First-principles data

DFT (r2SCAN) run on TiCu2Zn3 (P4/mmm) finished: volume = 13.4 Å3/atom
DFT (r2SCAN) run on SrPt4Si4 (I4/m) finished: volume = 18.1 Å3/atom
DFT (r2SCAN) run on AuBiAs (P3m1) finished: volume = 23.6 Å3/atom
r²SCAN+rVV10 run on Na4La3AcSe8 (R-3m) finished: volume = 28.5 Å3/atom
DFT (r2SCAN) run on Rb6ZrF12 (R-3) finished: volume = 22.2 Å3/atom
DFT (r2SCAN) run on Ru2GaAl (P4/mmm) finished: volume = 13.4 Å3/atom
DFT (r2SCAN) run on BiAl2BO6 (C2/c) finished: volume = 11.5 Å3/atom
r²SCAN+rVV10 run on RbNaWSe4 (P21/m) finished: volume = 30.6 Å3/atom